Calculated properties

Al2WNb3C2 (P3m1), P incorporated on the C sublattice (P_C) (next to 6 Nb), 1-in-8 replacement; r2SCAN+SOC; DOS within ~0.4 eV of E_F: 0.386 states/eV per atom
Pd6Y2P3 (P31m), As incorporated on the P sublattice (As_P), 1-in-9 replacement; r²SCAN; unit-cell parameter a: 7.254 angstrom; c: 4.148 angstrom; mean dopant-site bond length (CN = 5): 2.489 angstrom; relative variation of the volume per atom: 0.830 %